Computed values

Compound; Symmetry; System; Functional; Third- to second-order force ratio F3/F2 in percent at classical thermal displacements; Four-phonon scattering as a percentage of all scattering of heat-carrying phonons; Coherence contribution to lattice thermal conductivity in percent
Mn₂TiS₄; C2/m, monoclinic; 300 K; r²SCAN; 20; 12; 10
spinel hafnium(IV) nitride; -; 600 K; r²SCAN; 18; 10; 12